We ran HSE on Co at a substitutional site (CoGe) in diamond-cubic Ge (in its lowest form at each charge) and found that its defect level E(0/-1) − E_v, hydrostatic strain with ΔV/V₀ = -1.5% is 0.109 eV, its defect level E(0/-1) − E_v, hydrostatic strain with ΔV/V₀ = +1.5% is 0.095 eV, its defect level (0/-1) above E_v with -2% biaxial strain in the (001) plane, in the energetically preferred orientation is 0.111 eV and its (0/-1) charge transition level above the VBM at +1% strain under uniaxial stress along [110], most favorable defect orientation is 0.080 eV.
We ran r2SCAN-D4//PBE0-D3(BJ) on the gas-phase reaction BH2(SiH3) → BH + SiH4 (remark: not checked against measurements; the program warned about an electronic state) and found that its enthalpy change of the reaction at 298 K is 345.1 kJ mol⁻¹.